First-principles data

ωB97X-D3(BJ) run on ligand-exchange pathway from PtF6 + Ga(CH3)3 to Pt(CH3)F5 + Ga(CH3)2F in the gas phase finished: r(Ga–F) for the bond formed in the second product = 1.78 Å, Ga–F Mayer bond order in the second product (new bond) = 0.93, Hirshfeld partial charge q(Ga) in the second product = 0.59 e